First-principles data

[rev-vdW-DF2//r2SCAN+rVV10] bare Ru(0001), reaction RuO4 → RuO3* + O* at a full inhibitor layer of trichloro(propyl)silane (bound by Si(nPr)Cl3 → SiC3H7Cl* + 2 Cl*; 1.3 per nm²), less one molecule per cell,, 1.57 nm² cell (remark: not checked against measurements; its electronic state is in doubt): reaction energy before product desorption, relative to the separated reactants = -4.75 eV
[rev-vdW-DF2//r2SCAN+rVV10] amorphous SiO2 with 4.1×10¹⁴ OH/cm², reaction O-[C6H15Si]* + HfCp(NMe2)3 → O-Hf(C5H5)(NMe2)2* + [C6H15Si]NMe2 (HfCp(NMe2)3 = (cyclopentadienyl)tris(dimethylamido)hafnium) at a full inhibitor layer of butyl(dimethylamino)dimethylsilane (bound by SiMe2(nBu)(NMe2) + H* → SiC6H15* + C2H7N; 2.1 per nm²), less one molecule per cell,, 1.45 nm² cell (remark: not checked against measurements; one patch of a glass that a learned potential made; the separated products may be too high; the slab has a lower form): ΔE_rxn (separated reactants → separated products) = -0.43 eV
[r2SCAN+rVV10//rev-vdW-DF2] conversion of adsorbed H2O and adsorbed iodine into adsorbed HI and adsorbed OH on Ni(111) (remark: not checked against measurements): reaction energy with each species adsorbed separately = 1.52 eV
[optB88-vdW//rev-vdW-DF2] bond-breaking step that turns adsorbed PF2 into adsorbed PF plus fluorine adatom on Al/Ir-terminated IrAl(110) (remark: not checked against measurements; an adsorbate has partly split): reaction energy with each species adsorbed separately = -0.02 eV
[r2SCAN+rVV10] bare Mo(110), reaction OMe* + H* → MeOH (ligand's removal by adsorbed hydrogen; following MeOH → OMe* + H*), 1.12 nm² cell (remark: not checked against measurements): reaction energy including product desorption = 2.67 eV, energy of reaction to the adsorbed products (desorption not included) = 1.71 eV, desorption energy of the gaseous product = 0.96 eV
[rev-vdW-DF2//r2SCAN+rVV10] bare m-ZrO2(-111) surface, etch step *Zr + *OH + HCl(g) → *Zr-Cl + H2O(g) (HCl turning OH into H2O; once the site has reacted with 1 HCl), 1.33 nm² cell (remark: not checked against measurements; other bonds change too): ΔE_rxn (separated reactants → separated products) = -0.24 eV, reaction energy from the separated reactants to the separated products, at the best site found = -0.30 eV, product desorption energy = 0.56 eV
[r2SCAN+rVV10//rev-vdW-DF2] conversion of adsorbed CHCHCHC and adsorbed oxygen into adsorbed CCHCHC and adsorbed OH on Rh(211) (remark: not checked against measurements; the slab's lower magnetic state isn't used): reaction energy with each species adsorbed separately = -0.34 eV
[RPBE//r2SCAN+rVV10] Nb(110) with 7.3×10¹⁴ F/cm² on its terrace, etch step *NbF2 + *F → NbF3(g) (the Nb is an adatom, and takes F from the terrace), 1.23 nm² cell (remark: not checked against measurements; a structure isn't fully relaxed): ΔE_reaction (product adsorbed, most stable form found) = 0.29 eV
[HSE06-D3(BJ)//r2SCAN+rVV10] Ge(100)-2×1:H, with a single H on every dimer atom, reaction Ge-H* + SnCl4 → Ge-Cl* + SnHCl3, 1.28 nm² cell (remark: not checked against measurements): reaction energy before product desorption, relative to the separated reactants = -0.60 eV, ΔE_rxn (separated reactants → separated products) = -0.12 eV, desorption energy of the gaseous by-product = 0.48 eV
[r2SCAN+rVV10//rev-vdW-DF2] reaction of adsorbed BF with adsorbed H to form adsorbed HF and adsorbed B on iridium (111) (remark: not checked against measurements): reaction energy with each species adsorbed separately = 2.32 eV
[optB88-vdW//r2SCAN+rVV10] pristine W(110), reaction [C6H4N3]H* + HfCp(NMe2)3 → [C6H4N3]Hf(C5H5)(NMe2)2* + HNMe2 (HfCp(NMe2)3 = (cyclopentadienyl)tris(dimethylamido)hafnium) at a full inhibitor layer of benzotriazole (bound by benzotriazole → C6H5N3*; 2.0 per nm²), 1.48 nm² cell (remark: not checked against measurements): ΔE_rxn (separated reactants → separated products) = -0.65 eV
[r2SCAN on r2SCAN+rVV10 geometries] OSG network (SiCOH) of composition Si30C10O55H30 with a third as many CH3 groups as silicon atoms, reaction Si-O + HF → Si-F + H-O of one molecule with one Si-O bond, at one 1.64 Å bond picked for a low transition state, with the attacked Si bonded to 3 O and 1 C, and the leaving O to 2 Si at an angle of 124° to the bond (remark: the same calculation in r2SCAN+rVV10 missed its lab check on reaction energies; the glass is a bond-switching model): ΔE_rxn (vs. free molecule + empty glass, negative = favourable) = -0.46 eV
[HSE06-D3(BJ)//r2SCAN+rVV10] amorphous WO3 with 4.1 OH per nm² (a model of tungsten's native oxide), reaction Mo(C6H6)2 → C12H11Mo* + H* (by C-H scission), 1.46 nm² cell (remark: not checked against measurements; a structure isn't fully relaxed; its electronic state is in doubt; one patch of a glass that a learned potential made; the path was followed in a higher electronic state): reaction energy before product desorption, relative to the separated reactants = -0.46 eV
[r2SCAN+rVV10] hydroxylated (-111) surface of monoclinic HfO2, bearing 2.3 terminal and 2.3 bridging OH groups per square nanometre, reaction O-H* + HfCl4 → O-HfCl3* + HCl (first ligand exchange), 1.31 nm² cell (remark: not checked against measurements): ΔE_rxn from the separated reactants to the separated products = -1.85 eV, energy of the adsorbed products relative to the separated reactants, before desorption = -2.21 eV, desorption energy of the gaseous product = 0.36 eV
[ωB97M-V//r2SCAN+rVV10] a-InGaZnO4 surface, no adsorbates, etch step HCl(g) → Cl (on 2 Zn) + H (on 1 O) (HCl splitting its H-Cl bond, starting over In and O), 1.16 nm² cell (remark: not checked against measurements; one patch of a glass that a learned potential made): E(product) − E(separated reactants) = -2.66 eV
[optB88-vdW//rev-vdW-DF2] the reaction Mo(Cp)* → Mo* + (Cp)* on Si-terminated hexagonal MoSi2(10-11) (remark: this method puts whole depositions too far uphill): reaction energy with each species adsorbed separately = 2.08 eV
[r2SCAN+rVV10] Ta2O5 glass, reaction Ta-O + H2 → Ta-H + H-O of one molecule with one Ta-O bond, mean over 3 typical bonds (remark: this method missed its lab check on reaction energies; a learned potential made the glass; the search is unsure in glasses with a metal; reducing the cations instead may be far more favourable; at some sites the attacked bond doesn't fully break): ΔE_rxn (vs. free molecule + empty glass, negative = favourable) = 1.31 eV
[optB88-vdW//r2SCAN+rVV10] amorphous Al2O3 with 7.2×10¹⁴ OH/cm², reaction Mo(cht)(CO)3 → Mo(cht)(CO)2* + CO (Mo(cht)(CO)3 = tricarbonyl(cycloheptatriene)molybdenum) at a full inhibitor layer of ethanol (bound by EtOH + OH* → C2H5O* + H2O; 5.4 per nm²), less one molecule per cell,, 1.11 nm² cell (remark: not checked against measurements; a spectator ligand has slipped on or left its metal; one patch of a glass that a learned potential made; the slab has a lower form): reaction energy before product desorption, relative to the separated reactants = 1.42 eV
[HSE06-D3(BJ)//r2SCAN+rVV10] amorphous Si3N4 with 4.3 NH2 and 4.3 NH per nm², carrying the product of Ru(dmbd)(CO)3 → Ru(dmbd)(CO)2* + CO, reaction Ru(dmbd)(CO)2* + H2 → Ru(dmbd)(CO)(H2)* + CO (with the co-reactant's H-H bond parted), 1.16 nm² cell (remark: not checked against measurements; its edge-sharing tetrahedra may be unusually reactive; one patch of a glass that a learned potential made; the slab has a lower form): reaction energy before product desorption, relative to the separated reactants = 1.16 eV, ΔE_rxn (separated reactants → separated products) = 1.30 eV, desorption energy of the gaseous by-product = 0.14 eV
[optB88-vdW//r2SCAN+rVV10] pristine Cu(111), reaction BuPO3H2 → C4H10O3P* + H* (by C-H scission; BuPO3H2 = butylphosphonic acid), 1.48 nm² cell (remark: not checked against measurements): energy change from isolated reactants to adsorbed products, surface annealed = -0.30 eV
[r2SCAN on r2SCAN+rVV10 geometries] hydrogenated amorphous SiC with 42 atomic percent hydrogen (simulated as Si40C44H60), reaction Si-H + H2O → Si-OH + H2 of one molecule with one Si-H bond, mean over 3 typical bonds (remark: the same calculation in r2SCAN+rVV10 missed its lab check on reaction energies; the glass is a bond-switching model): energy change on reaction (starting from the free gas and the empty glass, by-product lost to the gas phase, negative if energetically favoured) = -0.67 eV
[r2SCAN+rVV10//rev-vdW-DF2] *SiH2I2 → *SiH2I + *I on Mo3Si(110) (Si-terminated) (remark: not checked against measurements): reaction energy with each species adsorbed separately = -0.08 eV
[RPBE//rev-vdW-DF2] elementary step *Nb(N(CH3)2)4 → *Nb(N(CH3)2)3 + *N(CH3)2 over the Si-terminated NbSi2 (10-12) facet (remark: this method puts whole depositions too far uphill): reaction energy with each species adsorbed separately = -2.11 eV
[optB88-vdW//rev-vdW-DF2] SiOCH(CH2N(CH3)2)(CH3)* + I* formation from SiIOCH(CH2N(CH3)2)(CH3)* on (111)-oriented, Ni/Si-terminated NiSi (remark: not checked against measurements): reaction energy with each species adsorbed separately = -0.99 eV